DFT (PBE) gives cadmium mercury zinc telluride (Cd2HgZn3Te6) (space group P3m1) (P3m1 site ordering, fraction of unlike pairs = 10%) (remark: doubtful: it includes the strain energy of another functional's geometry) a ΔEf of -0.36 eV atom⁻¹.
HSE06@PBE predicts that cadmium tantalum oxide (Cd2Ta2O7) (space group Fd-3m) (+1.5% equibiaxial strain in (001)) has a calculated Eg^dir of 3.922 eV.
revPBE gives the Au-Cu-Sn compound Au3CuSn4 (space group Pmma) (+1% uniaxial deformation along [001]) a near-Fermi-level density of states (DOS, window half-width ≈ 0.4 eV) of 0.361 states/eV per atom.
DFT (PBE) gives η2-AlCu (+2.4% [001] uniaxial strain, lateral dimensions fixed) a near-Fermi-level density of states (DOS, window half-width ≈ 0.2 eV) of 0.201 states/eV per atom.
GLLB-SC predicts that Cl6 Te1 Tl2 (space group Fm-3m) (-2% uniaxial deformation along [001]) has a conduction-band effective mass of 0.50 m₀.
DFT (PBE) gives Al2PSb (space group P-4m2) (+1.2% uniaxial strain along [100]) an E_strain of 1.016 meV atom⁻¹ and a uniaxial normal stress (compression negative) of 1.132 GPa.
r2SCAN meta-GGA gives Mo1 O5 Si1 (space group Amm2) (remark: doubtful: it includes the strain energy of another functional's geometry) a ΔEf of -2.08 eV atom⁻¹.
PET-OMat-S (machine-learned potential) gives scandium gallium nitride (ScGaN2) (space group P4/mmm) a V/N of 10.8 Å³/atom.